Calculated properties

## IrNi$_2$RuCu$_2$ [C2/m, no. 12]
DFT (PBEsol) results
E$_{form}$: 0.1 eV/atom

## Zr$_3$NiO [Cmcm, no. 63]
r2SCAN meta-GGA results
near-Fermi-level density of states (DOS, window half-width ≈ 0.4 eV): 0.664 states/eV per atom

## IrAlF$_6$ [R$\bar{3}$, no. 148], neutral Al-site vacancy (VAl), 32 atoms/cell
HSE06 hybrid DFT results
mean radial shift ⟨Δr⟩ of the defect's first neighbours (negative if inward): 0.234 angstrom
largest atomic shift in the host crystal: 0.241 angstrom

## MgZrSn, thin film exposing the (001) face, ca. 8 Å thick, in the ordered crystal's own setting
DFT-LDA results
work function Φ: 4.4 eV

## delafossite CuAlO$_2$ [R$\bar{3}$m, no. 166]
HSE06 hybrid DFT results
computed maximum bandgap in the neighbourhood of the Fermi energy: 3.522 eV
computed gap between the highest occupied and lowest unoccupied levels: 3.522 eV

## AgAuSnTiTe$_4$ [C2, no. 5]
PET-MAD-S 1.6 (machine-learned potential) results
cell volume per atom: 33 Å^3/atom

## Zn$_2$SeTe [P3m1, no. 156], substitutional Bi impurity at the Te site (BiTe) (site 4 of 4), site fraction 1/12
GAM results
remark: doubtful: the moment doesn't fit the electron count, so bands are partly filled on this k-mesh
computed gap between the highest occupied and lowest unoccupied levels: 0.000 eV

## Y$_4$CoIrPd [P2/m, no. 10]
r2SCAN meta-GGA results
E$_{form}$: -0.6 eV/atom

## Cd3La4Ge [P4/mmm]
HSE06 hybrid DFT results
computed VBM–CBM gap: 0.0 eV

## MnPt2Ni9 [P-3m1]
r2SCAN meta-GGA results
total magnetic moment per atom: 0.9 Bohr magnetons per atom

## MgB4 [Pnma], Pb substituting for B (4-fold site), 1 in 32
r2SCAN meta-GGA results
a-axis length: 5.712 angstrom
b-axis lattice constant: 4.455 angstrom
lattice parameter c: 7.544 angstrom
mean distance between the dopant and its 4 nearest neighbours: 2.296 angstrom
volume change per atom: 8.053 %

## HfTaC2 [P4/nmm], (110) surface, 9.0 Å film
DFT (PBEsol) results
surface energy per unit area: 1.8 J m⁻²